First-principles data

TiZnGa in P63/mmc, Cd atom occupying a Zn lattice site (Cd_{Zn}), 25% Cd-doped | LDA (remark: doubtful: the average over energy may be far from the value at the Fermi level itself, and can even change the other way) | density of states within about 0.4 eV of the Fermi energy: 0.544 states/eV per atom
PaCl4 in I41/amd, (110) surface, 8.8 Å film | r²SCAN | valence band maximum below the vacuum level: 5.83 eV
Ni3PtS4 in Fmmm | GGA-PBEsol | density of states within about 0.4 eV of the Fermi energy: 0.481 states/eV per atom | E_mix (ref. PtS and NiS, both P42/mmc): 6.809 meV per atom
MgCdSe2 in Cm | MACE-MPA-0 (machine-learned potential) | B0: 42 GPa
Pd2BiTe3 in P-3m1, As atom occupying a Bi lattice site (As_{Bi}), 1-in-6 replacement | r²SCAN | energy of substitution: 0.55 eV
Pb4SnSe5 in C2/m, (110)-oriented surface, 8.1 Å thin film | HSE | valence band maximum below the vacuum level: 4.98 eV
rhombohedral graphite (C), substitutional Se (Se_{C}), 1-in-50 replacement | r2SCAN+rVV10 | unit-cell edge length a: 2.471 Å | c: 10.52 Å
Ba2Ag2CoO2Se2 in I4/mmm, (100)-oriented surface, 4.0 Å thin film | HSE | magnetic moment per atom: 0.33 Bohr magnetons per atom
NbAs2 in C2/m, Bi atom occupying an As lattice site (Bi_{As}) (8-fold site), 1-in-24 replacement | r2SCAN+SOC (remark: doubtful: it includes the strain energy of another functional's geometry) | energy of substitution: 1.67 eV
Mn2CoZn in P4mm | GGA-PBEsol (remark: doubtful) | enthalpy of formation: 0.03 eV atom⁻¹
Zr4CN3 in P-3m1, (10-10)-oriented surface, 13.8 Å thin film | r²SCAN | calculated VBM–CBM gap: 0.00 eV
CsCl-type RhIn in Pm-3m, Hf atom occupying a Rh lattice site (Hf_{Rh}), 1-in-16 replacement | r2SCAN+SOC | density of states within about 0.4 eV of the Fermi energy: 0.498 states/eV per atom
SrMg4 in I4/m, (101)-oriented surface, 12.8 Å thin film | HSE | electron work function: 3.47 eV
ordered CdS0.4Se0.6 in Cm | DD-r2SCANH | calculated largest energy gap near the Fermi level: 1.750 eV | calculated energy gap between occupied and unoccupied states: 1.750 eV
HfAsP in P4/nmm, vanadium atom occupying a Hf lattice site, 1-in-8 replacement | r²SCAN | density of states within about 0.4 eV of the Fermi energy: 0.307 states/eV per atom
AgInGa5 in P4/mmm, Mg atom occupying an Ag lattice site (Mg_{Ag}), 1-in-8 replacement | BEEF-vdW (remark: doubtful: it includes the strain energy of another functional's geometry) | energy of substitution: -0.48 eV
CrIr3 in Pm-3m, Ni atom occupying an Ir lattice site (Ni_{Ir}), 16.7% Ni-doped | GGA-PBEsol | unit-cell edge length a: 3.742 Å | mean dopant–neighbour distance over the 12 closest atoms: 2.646 Å | relative variation of the volume per atom: -2.721 %
MnNiP in P4/nmm, (001)-oriented surface, 11.6 Å thin film | r²SCAN | density of states within about 0.2 eV of the Fermi energy: 0.443 states/eV per atom | spin polarization ratio near the Fermi energy: 50.72 % | largest on-site spin moment: 4.052 μ_B
Mn2AuN in R-3m, (11-20)-oriented surface, 4.3 Å thin film | HSE | density of states within about 0.2 eV of the Fermi energy: 0.277 states/eV per atom | spin polarization ratio near the Fermi energy: 31.51 % | largest on-site spin moment: 3.658 μ_B
RhPtAl2 in Cmmm, neutral Rh antisite on the Pt site (Rh_{Pt}), supercell of 32 atoms | r²SCAN | average outward displacement of the defect's nearest neighbors: -0.014 Å | maximum host-atom displacement Δr_max: 0.053 Å
YScTl2Te4 in P2/m, neutral Te vacancy (next to 1 Sc, 3 Tl and 2 Y), 32-atom cell, from the pure elements | PET-OMat-S (machine-learned potential) | E_form: 3.14 eV
Hf2VZn in P4/mmm, (110)-oriented surface, 6.9 Å thin film | PET-OMat-S (machine-learned potential) | surface energy: 1.70 J m-2
β-GaS, Al atom occupying a Ga lattice site (Al_{Ga}), 1-in-16 replacement | r2SCAN+D3(BJ) | energy of substitution: -0.53 eV
Pt3Cu2Al2 in R3m, Ag substituting for Pt (next to 3 Al, 3 Cu and 6 Pt), 8.33% Ag | r²SCAN | unit-cell edge length a: 2.804 Å | c: 43.83 Å | mean dopant–neighbour distance over the 12 closest atoms: 2.766 Å | relative variation of the volume per atom: 0.554 %